{"formula": "fluorinated monoclinic HfO2(-111), with 18.3 F per nm²", "case": "surface Hf atom (bonded to 3 O and 4 F, and to Cl of the adsorbate; 1.8 Å below the adsorbate-free surface's top heavy atom) beside intact adsorbed HfCl4, coverage 0.76 per nm²", "xc": "HSE06 ΔSCF on r2SCAN+rVV10 geometries", "remark": "its lab check passed, but had no case like this; the surface is metastable, as it has a lower form; partly dissociated, with a bond stretched by over 18%; a bond of the surface opens; less sure, as electrons probably drifted into a level that the hole pulls down; less sure for a transition metal in a compound", "core-level Hf 4f7/2 binding-energy shift (relative to the substrate's own line) [eV]": 1.01}